Computed values

According to PBEsol+DMFT, hexagonal Au3CuNi8 (P-6m2, hexagonal) has a maximum dynamically screened moment of a d shell in the paramagnetic state of 0.472 Bohr magnetons, a largest instantaneous d-shell moment m_inst of 1.038 Bohr magnetons and a quasiparticle mass enhancement 1/Z of 2.827.
At the PBEsol+DMFT level, monoclinic Pt2MoSe6 (C2/m, monoclinic) shows a maximum dynamically screened moment of a d shell in the paramagnetic state of 1.872 Bohr magnetons and a largest instantaneous d-shell moment m_inst of 2.441 Bohr magnetons.